Calculated properties

Task: estimate the r2SCAN ΔSCF result for a Ga atom (neighbours O at 1.85, 1.96 and 1.99 Å; H at 1.55 Å; nearest metal Zn at 3.15 Å; 1.55 Å from the defect) at an O vacancy holding one H (charge +1; as H on metal; the missing O was bonded to 3 Ga; nearest metals Ga at 1.7 Å, Ga at 2.7 Å, Zn at 3.2 Å, Ga at 3.3 Å and Zn at 3.5 Å) in a-In–Ga–Zn–O with cation ratio In:Ga:Zn = 1:2:1 (remark: not checked against measurements; a learned potential made the glass; without the cell's charged background, about 0.2 eV higher per unit of positive charge).
Answer: core-level Ga 2p binding-energy shift (relative to its element's mean in the defect-free film) 0.19 eV

Task: estimate the LAK on r2SCAN geometries result for an O atom (bonded to 3 In; 3.11 Å from the defect) at an O vacancy (charge 0; the missing O was bonded to 3 In and 1 Zn; nearest metals Zn at 1.9 Å, In at 2.0 Å, In at 2.1 Å, In at 2.3 Å and In at 3.7 Å) in a-In–Ga–Zn–O with cation ratio In:Ga:Zn = 4:1:1 (remark: such values missed their lab check; a learned potential made the glass; it may ionize in a larger cell).
Answer: quadrupole coupling C_Q of ¹⁷O 4.40 MHz

Q: What does r2SCAN+rVV10 with HSE06 band edges + a hydrogenic model with r2SCAN's band mass give for Te-site C (C(Te)) in α-Sb2Te3 (Wyckoff 6c, CN = 3 (Sb), d_avg = 3.00 Å) (remark: an unsure finite-size correction; spin-orbit coupling matters here, and is left out; this method missed its lab check)?
A: The transition level above valence band (0/-1) is 0.00 eV, the transition level below conduction band (0/-1) is 0.43 eV, the transition level above valence band (-1/-2) is 0.00 eV and the transition level below conduction band (-1/-2) is 0.43 eV.

Task: estimate the transition-state theory with Eckart tunneling on r2SCAN-D4//ωB97X-D3(BJ) result for the gas-phase abstraction TiCpCl3 + H → TiCpCl2 + HCl (remark: not checked against measurements).
Answer: log10 of the rate constant in cm³ molecule⁻¹ s⁻¹ (100 °C, high-pressure limit) -11.2, log10 of the rate constant in cm³ molecule⁻¹ s⁻¹ (200 °C, high-pressure limit) -11.1, log10 of the rate constant in cm³ molecule⁻¹ s⁻¹ (300 °C, high-pressure limit) -11.0 and log10 of the rate constant in cm³ molecule⁻¹ s⁻¹ (400 °C, high-pressure limit) -11.0

Q: What does harmonic transition-state theory on optB88-vdW//rev-vdW-DF2 give for the reaction CCN* → CN* + C* on Al-terminated RuAl(100) (remark: the same calculation in rev-vdW-DF2 missed its lab check on barriers)?
A: The log10 of the forward rate constant in s⁻¹ (200 °C) is -5.5, the log10 of the forward rate constant in s⁻¹ (300 °C) is -2.2, the log10 of the forward rate constant in s⁻¹ (400 °C) is 0.1 and the log10 of the backward rate constant in s⁻¹ (300 °C, per site at unit coverages) is 2.4.

Task: estimate the transition-state theory on rev-vdW-DF2//r2SCAN+rVV10 result for the reaction O-[C3H9Si]* + Ru(acac)2(CO)2 → O-Ru(acac)(CO)2* + [C3H9Si]acac (Ru(acac)2(CO)2 = bis(acetylacetonato)dicarbonylruthenium) at a full inhibitor layer of (dimethylamino)trimethylsilane (bound by SiMe3(NMe2) + H* → SiC3H9* + C2H7N; 2.8 per nm²), less one molecule per cell, on amorphous SiO2 film surface with an areal OH density of 4.1/nm² (A = 1.45 nm², P = 10 Pa) (remark: not checked against measurements; a higher saddle may lie on the way; crowded by its periodic images; one patch of a glass that a learned potential made; the slab has a lower form; with estimated vibrations).
Answer: log10 of the net rate per site in s⁻¹, ignoring competing reactions (150 °C) -34.7, log10 of the net rate per site in s⁻¹, ignoring competing reactions (250 °C) -28.8 and log10 of the net rate per site in s⁻¹, ignoring competing reactions (350 °C) -24.8

Task: estimate the r2SCAN result for an O atom (bonded to 1 In, 1 Ga and 1 Zn; 2.98 Å from the defect) at an O vacancy holding two H (charge +2; as one H on metal and a hydroxyl; the missing O was bonded to 3 In; nearest metals In at 1.8 Å, In at 2.5 Å, In at 2.7 Å, Zn at 3.3 Å and In at 3.5 Å) in a-In–Ga–Zn–O with cation ratio In:Ga:Zn = 3:1:1 (remark: such values missed their lab check; a learned potential made the glass).
Answer: quadrupole coupling C_Q of ¹⁷O 3.13 MHz and field-gradient asymmetry η 0.58

Task: estimate the RPBE//rev-vdW-DF2 result for HCHO on Al-terminated Al3Ti(110) (remark: the same calculation in rev-vdW-DF2 missed its lab check on binding energies).
Answer: harmonic free energy of adsorption at 10 Pa (200 °C) 0.50 eV, harmonic free energy of adsorption at 10 Pa (300 °C) 0.76 eV and harmonic free energy of adsorption at 10 Pa (400 °C) 1.02 eV